Calculated properties

At the LDA level, Al$_6$AsP$_5$ (space group Cm, #8) shows a ΔH$_{mix}$ relative to AlAs (F-43m) and AlP (F-43m) of 2.389 meV per atom and a hole effective mass (harmonic mean over directions) of 0.324 m_0.